First-principles data

Q: What does GGA-PBE give for the (112̄0) facet of rhombohedral NiAl [R3̄m] (film thickness 4.1 Å)?
A: The mean distance to the nearest neighbour is 2.472 Å, the distance between the film's outermost nuclei is 2.837 Å and the shortest distance between two atoms is 2.429 Å.

Task: estimate the PBE+D3(BJ) result for a free-standing 2D crystal of rhombohedral BiSbSe₃ [R3m] (2L).
Answer: mean distance to the nearest neighbour 2.860 Å, height between the outermost atoms 16.42 Å and mean spacing of the layers 9.468 Å

Task: estimate the GGA-PBE result for the (100) facet of orthorhombic InAl₂P₃ [Cmc2₁] (film thickness 17.9 Å).
Answer: mean distance to the nearest neighbour 2.394 Å, distance between the film's outermost nuclei 16.51 Å and shortest distance between two atoms 2.310 Å

Q: What does r²SCAN give for the (110) facet of Mo (film thickness 11.1 Å)?
A: The mean distance to the nearest neighbour is 2.652 Å, the distance between the film's outermost nuclei is 8.706 Å and the shortest distance between two atoms is 2.633 Å.

Q: What does GGA-PBEsol give for the (010) facet of orthorhombic TiO₂ [Pnma] (film thickness 3.7 Å)?
A: The mean distance to the nearest neighbour is 1.811 Å, the distance between the film's outermost nuclei is 2.456 Å and the shortest distance between two atoms is 1.806 Å.

Q: What does GGA-PBEsol give for the (112̄0) facet of rhombohedral ordered Cd₀.₂Hg₀.₈Te [R3m] (film thickness 9.2 Å)?
A: The mean distance to the nearest neighbour is 2.768 Å, the distance between the film's outermost nuclei is 7.471 Å and the shortest distance between two atoms is 2.758 Å.

Task: estimate the rev-vdW-DF2 result for a free-standing 2D crystal of trigonal Ge₂PbC₃ [P3m1] (2L).
Answer: mean distance to the nearest neighbour 1.962 Å, height between the outermost atoms 18.79 Å and mean spacing of the layers 11.16 Å

Q: What does GGA-PBEsol give for the (100) facet of tetragonal RbMnTe₂ [I4̄m2] (film thickness 8.6 Å)?
A: The mean distance to the nearest neighbour is 2.862 Å, the distance between the film's outermost nuclei is 7.353 Å and the shortest distance between two atoms is 2.482 Å.

Q: What does GGA-PBE give for the (010) facet of monoclinic CdHgZnTe₃ [Cm] (film thickness 6.9 Å)?
A: The mean distance to the nearest neighbour is 2.712 Å, the distance between the film's outermost nuclei is 5.070 Å and the shortest distance between two atoms is 2.614 Å.

Task: estimate the GGA-PBE result for the (100) facet of 2H Cu₃Al martensite (film thickness 6.4 Å).
Answer: mean distance to the nearest neighbour 2.594 Å, distance between the film's outermost nuclei 4.380 Å and shortest distance between two atoms 2.577 Å

Q: What does GGA-PBE give for the (010) facet of monoclinic ordered Ta₀.₅Nb₀.₅Ga₃ [C2/m] (film thickness 9.6 Å)?
A: The mean distance to the nearest neighbour is 2.674 Å, the distance between the film's outermost nuclei is 7.928 Å and the shortest distance between two atoms is 2.606 Å.

Task: estimate the GGA-PBEsol result for the (101̄0) facet of trigonal Mg₂ZnO₃ [P3̄m1] (film thickness 7.8 Å).
Answer: mean distance to the nearest neighbour 1.960 Å, distance between the film's outermost nuclei 6.887 Å and shortest distance between two atoms 1.876 Å

Task: estimate the GGA-PBEsol result for the (100) facet of monoclinic WMoGe₂Si₂ [C2/m] (film thickness 12.0 Å).
Answer: mean distance to the nearest neighbour 2.591 Å, distance between the film's outermost nuclei 10.80 Å and shortest distance between two atoms 2.503 Å

Task: estimate the GGA-PBEsol result for the (001) surface of eta-AuSn4 [Ccce] (9.8 Å film).
Answer: mean distance to the nearest neighbour 2.775 Å, distance between the film's outermost nuclei 8.723 Å and shortest distance between two atoms 2.726 Å

Q: What does GGA-PBE give for the (100) facet of tetragonal HfNi₂Si₂ [I4/mmm] (film thickness 7.5 Å)?
A: The mean distance to the nearest neighbour is 2.360 Å, the distance between the film's outermost nuclei is 6.075 Å and the shortest distance between two atoms is 2.233 Å.

Task: estimate the GGA-PBEsol result for the (0001) facet of rhombohedral InCu₃O₂ [R3̄m] (film thickness 13.0 Å).
Answer: mean distance to the nearest neighbour 1.930 Å, distance between the film's outermost nuclei 10.64 Å and shortest distance between two atoms 1.819 Å

Q: What does GGA-PBEsol give for the (11-20) surface of PTaC2 [R3m] (12.1 Å film) (remark: doubtful: the cells may differ in a second way, such as a distortion that only some of them made, so their differences needn't come from the stated change)?
A: The mean distance to the nearest neighbour is 1.862 Å and the shortest distance between two atoms is 1.742 Å.

Q: What does PBE+D3(BJ) give for a free-standing 2D crystal of rhombohedral ordered InSe₀.₅S₀.₅ [R3m] (2L)?
A: The mean distance to the nearest neighbour is 2.593 Å, the height between the outermost atoms is 13.48 Å and the mean spacing of the layers is 8.204 Å.

Q: What does PBE+D3(BJ) give for a free-standing 2D crystal of monoclinic Mg₂ZnCl₆ [C2/m] (1L)?
A: The mean distance to the nearest neighbour is 2.485 Å, the height between the outermost atoms is 2.772 Å and the lattice constant a is 6.221 Å.

Q: What does r2SCAN+D3(BJ) give for a free-standing 2D crystal of rhombohedral Bi₂Te₃ (2L)?
A: The mean distance to the nearest neighbour is 3.097 Å, the height between the outermost atoms is 18.02 Å and the mean spacing of the layers is 10.49 Å.

Q: What does GGA-PBEsol give for the (001) facet of tetragonal MgTa₂O₆ [P4₂/mnm] (film thickness 13.8 Å)?
A: The mean distance to the nearest neighbour is 1.928 Å, the distance between the film's outermost nuclei is 13.09 Å and the shortest distance between two atoms is 1.852 Å.

Q: What does r²SCAN give for the (001) facet of orthorhombic Na₄ZnCdS₄ [I222] (film thickness 21.8 Å)?
A: The mean distance to the nearest neighbour is 2.549 Å, the distance between the film's outermost nuclei is 19.31 Å and the shortest distance between two atoms is 2.375 Å.

Task: estimate the GGA-PBEsol result for the (100) facet of tetragonal CuZnAl₄ [I422] (film thickness 6.1 Å).
Answer: mean distance to the nearest neighbour 2.492 Å, distance between the film's outermost nuclei 4.518 Å and shortest distance between two atoms 2.481 Å

Q: What does GGA-PBE give for a (001) surface slab of In (approx. thickness 13 Å, W instead of the outermost In)?
A: The mean distance to the nearest neighbour is 2.791 Å, the height between the outermost atoms is 9.986 Å and the distance from a replaced site to the nearest atom of the rest of the film is 2.695 Å.